According to r2SCAN, Cd1 S14 Si2 Y6 (P3, No. 143) has an electron DOS mass mde of 1.4 mₑ, a NC (300 K) of 4.1e+19 per cm³, an energy separation to the next conduction band of 0.42 eV, a hole mass of 3.0 mₑ, a DOS effective mass m*_DOS (holes) of 5.5 mₑ and an effective valence band density of states (300 K) of 3.2e+20 per cm³.
At the r2SCAN+U level, Fe1 O3 Ti1 (Cmcm, No. 63) shows an electron DOS mass mde of 2.9 mₑ, a NC (300 K) of 1.3e+20 per cm³, an energy separation to the next conduction band of the same spin of 0.03 eV, a hole mass of 26 mₑ, a DOS effective mass m*_DOS (holes) of 22 mₑ and an effective valence band density of states (300 K) of 2.5e+21 per cm³.
At the r2SCAN level, PbVO2(PO4) (P21/c) shows an electron DOS mass mde of 22 mₑ, a NC (300 K) of 2.5e+21 per cm³, an energy separation to the next conduction band of 0.00 eV, a hole mass of 2.5 mₑ, a DOS effective mass m*_DOS (holes) of 3.7 mₑ and an effective valence band density of states (300 K) of 1.8e+20 per cm³.
At the r2SCAN+U level, Cl6 In1 Na1 Ni1 (P-31c, No. 163) shows an electron DOS mass mde of 17 mₑ, a NC (300 K) of 1.8e+21 per cm³, an energy separation to the next conduction band of the same spin of 0.00 eV, an energy separation to the opposite-spin conduction band minimum of 0.60 eV, a hole mass of 6.6 mₑ and a DOS effective mass m*_DOS (holes) of 13 mₑ.